When S replacing O near the interface of amorphous HfO2 on a single MoS2 layer (1.2 Å into the amorphous HfO2 from interface 1, at a site bonded to 3 Hf) is calculated with HSE06+D3(BJ) (remark: one site in one model; a metastable level; includes a wider rearrangement of the stack; not converged with the cell's size; this method missed its lab check; includes rebonding), the vertical level above valence band of monolayer MoS2 (charge +3 to +2) is 1.56 eV, the relaxation energy after the vertical transition (charge +3 to +2) is 1.12 eV and the mass-weighted displacement ΔQ between the charge states (+3/+2) is 8.0 amu^½ Å.